Computed values

Calculations on an As_i center in wurtzite GaN (space group P63mc, hexagonal) with DFT (r2SCAN) yield a Bader charge on As for defect charge state q = +3 of 1.22 e, a Bader charge on As for defect charge state q = +1 of 0.49 e, a Bader charge on As for defect charge state q = 0 of 0.02 e and a Bader charge on As for defect charge state q = -1 of -0.38 e.
With DFT (r2SCAN), we obtain for interstitial As in ferroelectric LiNbO3 (space group R3c) a Bader charge on As for defect charge state q = -1 of -0.01 e.